Calculated properties

SevenNet-0 (machine-learned potential) predicts that BaCa₂La₃Ge₃Sn₃ (C2, #5) has a G_H of 14.23 GPa, an isotropic Young's modulus in the Voigt–Reuss–Hill (VRH) scheme of 38.49 GPa, a largest normal-mode wavenumber at the simulation cell's Brillouin-zone center of 140.0 cm⁻¹, an E_mix (ref. CaLaGeSn and BaLaGeSn, both Amm2) of 7.973 meV per atom, a VRH Poisson's ratio of 0.352 and a polycrystalline longitudinal elastic wave velocity v_l of 3.370 km/s.

HISS gives the (112̄0) face of wurtsalt ZnZrN₂ (4.9 Å slab) a calculated VBM–CBM gap of 3.20 eV.

TASK gives Mg2Sc3Ni3 (P63/mcm) an electronic DOS in a window of about ±0.4 eV centered on the Fermi energy of 0.703 states/eV per atom.

SevenNet-l3i5 (machine-learned potential) predicts that La₂Pt₂GaGe₅ (Amm2, #38) has a polycrystalline transverse sound velocity of 1.502 km/s and a Debye temperature from elastic constants of 184.5 K.

PET-MAD-S 1.6 (machine-learned potential) predicts that Sc_Mo in BaMoO₃ (P6₃/mmc, #194) (substitution level 1/8) has a substitution energy of -4.20 eV.

DFT-HSE06 predicts that neutral v_Pd (8-fold site) in Ca₂ScPd₃As₄ (P4̄m2, #115) (40-atom host supercell, chemical potentials taken from the elemental phases) (remark: doubtful: it includes the strain energy of another functional's geometry) has a defect formation energy of 1.78 eV.

DFT-r2SCAN predicts that Te_Sb (site 1 of 2) in Ga₄PAs₂Sb (P3m1, #156) (substitution level 1/6) has a substitution energy of 0.43 eV.

DFT-r2SCAN predicts that H_O in ilmenite-type MgTiO₃ (substitution level 1/24) has a substitution energy of 5.28 eV.

DFT-r2SCAN predicts that the (001) surface of RhSb2 (P21/c) (12.0 Å film) has an E_vac − E_F of 4.61 eV.

r²SCAN-L predicts that HfZrCo2Zn (Imm2) has a calculated VBM–CBM gap of 0.00 eV.

DFT-r2SCAN predicts that Ga substituting for In in spinel CdIn2O4 (Fd-3m) (12.5% Ga) has a calculated largest spacing between adjacent energy levels near the Fermi level of 1.571 eV and a calculated ε(lowest unoccupied) − ε(highest occupied) of 1.571 eV.

DFT-r2SCAN predicts that Cd₂SnSiP₄ (I4̄, #82) has an electron band mass of 0.14 m₀.

WC predicts that the (110) face of Heusler HfNi₂Al (10.6 Å slab) has an E_vac − E_F of 3.82 eV.

vdW-DF-cx predicts that Zr₂TiS₆ (C2/m, #12) has a volume of 21.1 Å³ per atom.

DFT (LDA) gives neutral S_Pd in PdSnS (P2₁3, #198) (24-atom simulation cell) a calculated ε(lowest unoccupied) − ε(highest occupied) of 0.093 eV.

PBEsol+DMFT gives Mn3Fe3Ge2 (P-6m2) a highest long-lived on-site d-electron moment in the paramagnetic (PM) phase of 2.727 μB and a maximum instantaneous local moment of a d shell of 3.140 μB.

PET-MAD-S 1.6 (machine-learned potential) gives the (100) face of Cu₂CdSiS₄ (I4̄2m, #121) (8.1 Å slab) a surface energy σ of 0.94 J m-2.

DFT-PBEsol predicts that the (110) face of SrRh₂SiGe (P4/nmm, #129) (4.2 Å slab) has a surface energy σ of 1.23 J m-2.

HISS predicts that TiMoNi₂Al₄ (Pmm2, #25) has an electronic DOS in a window of about ±0.4 eV centered on the Fermi energy of 0.368 states/eV per atom.

DFT-PBEsol predicts that Sn substituting for As (next to 4 In) in In3AlAs2Sb2 (Pmm2) (1 in 8) has a substitution energy of 1.06 eV.

DFT-HSE06 gives Pt_Li (site 1 of 2) in Li₂MgMnF₆ (R3, #146) (substitution level 1/8) (remark: doubtful: it includes the strain energy of another functional's geometry) a substitution energy of 7.95 eV.

DFT-r2SCAN predicts that AgHg₂InS₄ (I4̄2m, #121) has an a of 5.913 Å and a length of lattice vector c of 11.59 Å.

PET-OMAD-S (machine-learned potential) gives the (100) face of ZrTiSi (P4/nmm, #129) (7.5 Å slab) a surface energy σ of 2.21 J m-2.

DFT-r2SCAN gives ordered Ge₀.₅Si₀.₅O₂ (I4̄, #82) an a of 4.961 Å and a length of lattice vector c of 7.440 Å.

DFT-HSE06 predicts that the (001) face of Pd₆Au₅In (Immm, #71) (18.7 Å slab) (remark: doubtful) has an electronic DOS in a window of about ±0.2 eV centered on the Fermi energy of 0.311 states/eV per atom.

HISS gives the (11-20) surface of PtNi2Cu3 (P-6m2) (6.4 Å film) a magnetic moment of 0.38 μB/atom.

DFT-r2SCAN predicts that neutral v_Co (next to 6 Al and 2 Ga) in Co₆GaAl₅ (Cmmm, #65) (36-atom simulation cell) has an average nearest-neighbor outward relaxation at the defect site of -0.078 Å and a largest host-atom relaxation distance of 0.112 Å.

revTPSS predicts that the (010) face of HgSbTeI (Cm, #8) (8.5 Å slab) (remark: doubtful: it includes the strain energy of another functional's geometry) has a surface energy σ of 0.23 J m-2.

r²SCAN-L gives neutral v_Ga (site 3 of 3) in HfRh₄Ga₃ (P4/mmm, #123) (32-atom simulation cell) an electronic DOS in a window of about ±0.4 eV centered on the Fermi energy of 0.295 states/eV per atom.

HSE12s predicts that YRuCo₂Ga₄ (R3̄m, #166) has an electronic DOS in a window of about ±0.2 eV centered on the Fermi energy of 0.339 states/eV per atom.

DFT-PBEsol gives Cd substituting for Hg in CuHgF5 (C2/m) (1 in 4) a substitution energy of -2.15 eV.

HISS+SOC predicts that Nb₂W₃Mo₄ (P3̄m1, #164) has a calculated VBM–CBM gap of 0.00 eV.